Computed values

DFT-r2SCAN run on Cr2TaZrC4 (P2/m, No. 10), in the Cr2TaNbC4 lattice finished: polycrystalline longitudinal sound velocity = 7.992 km s⁻¹, polycrystalline shear wave velocity = 4.782 km s⁻¹, elastic Debye temperature θ_D = 726.6 K
r2SCAN+D3(BJ) run on C3H20N4S10 (Fmm2, No. 42), 0.5 GPa finished: unit-cell parameter a = 7.785 angstrom, cell length b = 19.37 angstrom, unit cell dimension c = 12.79 angstrom, crystal density = 1.490 g/cm3, mean NN distance = 1.281 angstrom, distance from sulfur to the closest atom in its first coordination shell = 1.369 angstrom
DFT-r2SCAN run on Fe2Co2Al7 (C2/m, No. 12) finished: ΔE_f = -0.32 eV atom⁻¹
BLYP run on Fe5Si (P-62m), +1% biaxial strain in the (0001) plane finished: density of states N(E) averaged over approximately E_F ± 0.2 eV = 1.227 states/eV per atom, near-E_F spin polarization = -54.34 %, largest local spin magnetic moment μ_spin = 2.412 μB
DFT-r2SCAN run on Ba2SnTe3 (C2/c), at 3 GPa (remark: doubtful) finished: electron effective mass m* = 0.51 mₑ
DFT-r2SCAN run on La4PTe2Se (P2/m, No. 10) finished: elastic Debye temperature θ_D = 251.2 K
DFT-r2SCAN run on L10 FeNi, 4 GPa (remark: without LO-TO splitting) finished: maximum zone-center phonon frequency (no LO-TO splitting) = 317 cm⁻¹
BEEF-vdW run on Ba2CoZnO2S2 (P3m1, No. 156) finished: onset of the high-absorption region (α ≥ 10/μm) = 2.689 eV, power reflection coefficient at 589 nm = 16.46 %, refractive index at 589 nm = 2.356, absorption index k at 589 nm = 0.135, refractive index at 193 nm = 2.235, absorption index k at 193 nm = 1.381
DFT-PBEsol run on Co4Pt5 (I4/mmm) finished: net spin moment = 1.03 μB per atom
r2SCAN+rVV10 run on ZnGa2S4 (P-3m1) finished: computed direct band gap = 0.969 eV
PET-OMat-S (machine-learned potential) run on VMnCo4Ga2 (R-3m, No. 166), R-3m chemical order, 50% hetero-pairs finished: ΔE_f = -0.24 eV atom⁻¹
DFT-r2SCAN run on Ti2MnFeIr2Al2 (P-4m2) finished: net spin moment = 0.12 μB per atom